Simulation summary

*CH3C(O)CHC(CH2)O → *CH3CCHC(CH2)O + *O on the Al/Co-terminated CoAl(110) facet was studied in harmonic transition-state theory on RPBE//rev-vdW-DF2 (remark: the program warned about an electronic state), where its log10 of the forward rate constant in s⁻¹ at 200 °C equals 3.9, its log10 of the forward rate constant in s⁻¹ at 300 °C equals 5.5, its log10 of the forward rate constant in s⁻¹ at 400 °C equals 6.7 and its log10(k_rev/s⁻¹) at 300 °C, per site at unit coverages equals 3.1.

An ordered monolayer of the alkyne C8H6 (R-C≡CH → RCC* + ½ H2, R = phenyl) on clean Cu(111) was studied in rev-vdW-DF2 (remark: this kind of calculation missed its lab check), where its surface density that minimises the energy per adsorbed molecule (3.64, 4.55 and 5.21 compared) equals 4.55 molecules/nm².

Within rev-vdW-DF2//r2SCAN+rVV10, a full inhibitor layer of acetic acid (bound by AcOH + OH* → C2H3O2* + H2O) on amorphous TiO2 surface bearing 4.1 OH groups per nm² (inhibitor coverage 4.1 nm⁻² (molecules), 1.46 nm² cell) (remark: r2SCAN+rVV10 missed its lab check on layers' densities and losses; one patch of a glass that a learned potential made) is found to have a reaction energy per molecule, averaged over the layer of -0.18 eV and a reaction energy of putting back the most weakly held molecule of -0.20 eV.

Within HSE06+D3(BJ)//r2SCAN+rVV10, a single Mo adatom on α-cristobalite SiO2(101) with 4.9 Si-CH3 per nm² (unreacted with the surface) (remark: the same calculation in r2SCAN+rVV10 missed its lab check; rests on an intact structure that is metastable against reacting with the surface) is found to have an E_b = E_slab + E_atom − E_slab+atom of 0.38 eV.

SiH3(NMe2) adsorbed on Si(110), with one H on each top Si atom (molecular adsorption, coverage 0.80 nm⁻²) was studied in r2SCAN+rVV10, where its Bader net charge on the adsorbed molecule or its fragments equals 0.00 e and its adsorbate-induced shift of the vacuum level equals -0.13 eV.

Within ωB97M-V//ωB97X-D3(BJ), gaseous GaH2(OMe) (name: dihydrido(methoxo)gallium) (remark: not checked against measurements) is found to have a vertical IE of 10.20 eV, an adiabatic ionization energy (AIE) of 9.35 eV, an EA_adiab of 0.22 eV and a vertical detachment energy of the anion of 1.08 eV.

Within r2SCAN, hcp Ru(0001) with 14.8 O atoms per nm², deposited at random and annealed (mean of 2 samples, 101 Å² surface cell) (remark: not checked against measurements) is found to have a k∥-conserving fraction of electron reflection of 0.46 and an interband reflection probability of electrons of 0.41.

H + Si(OCH3)4 → H2 + Si(OCH2)(OCH3)3 (abstraction, gas phase) was studied in ωB97M-V//ωB97X-D3(BJ) (remark: this method missed its lab check on activation energies), where its activation enthalpy at 298 K relative to the separated reactants on the doublet surface equals 27.0 kJ mol⁻¹.

Within r2SCAN, the F dopant at the O site of amorphous In-Ga-O with cation ratio In:Ga = 2:1 (O site, originally CN = 4 with r(O–In) = 2.12, 2.15, 2.24, 2.26 Å) (remark: a learned potential made the glass; not checked against measurements; one site in one model; in a larger cell the conduction band may take its electrons) is found to have an E_c − ε(+1/−1) of -1.26 eV.

Within rev-vdW-DF2//r2SCAN+rVV10, the reaction PH3(g) + H* → PH2* + H2(g) (exchange with a surface group; the two bonds swap partners) at a surface Si atom on H-terminated Si0.75Ge0.25(001)-(2×1) at the in-plane lattice parameter of Si (−1.0% strain) (surface supercell of 2.36 nm²) (remark: not checked against measurements; one random arrangement of the alloy) is found to have a binding energy before reaction (negative if bound) of -0.20 eV, an E(separated products) − E(separated reactants) of -0.31 eV, a reaction energy from separated reactants to adsorbed products, before desorption of -0.35 eV and an E_des of the gaseous product of 0.04 eV.

interstitial hydrogen in low-density amorphous InGaZnO4 (5.24 g/cm³) (charge state +1, H forms a hydroxyl on an O with two Zn neighbours (1.91, 1.95 Å), nearest other O 2.33 Å from H) was studied in r2SCAN (remark: a learned potential made the glass; this method's wavenumbers just missed their lab check), where its harmonic O-H stretching frequency equals 3688 cm^-1, its d(O–H) equals 0.968 angstrom and its Bader atomic charge of H equals 0.60 e.

Within ωB97X-D3(BJ), the gas-phase silylation SiCl4 + SiH4 → SiH3SiCl3 + HCl is found to have a Si-Si distance (new bond in the first product) of 2.31 Å, a Si-Si Mayer bond order (new bond in the first product) of 0.94, a Hirshfeld charge of the reaction-site Si atom in the first product of 0.26 e, a H-Cl distance (new bond, second product) of 1.28 angstrom and a Mayer's bond order for the new hydrogen-chlorine bond in the second-listed product of 0.99.